With r2SCAN+D3(BJ), we obtain for TiN2O6F2 (P-3) a volume of 11 Å³ per atom.